Within r2SCAN, BeZnSe2 (P-4m2) is found to have an energy relative to the composition-weighted average of ZnSe and BeSe in their F-43m forms of 26.28 meV/atom.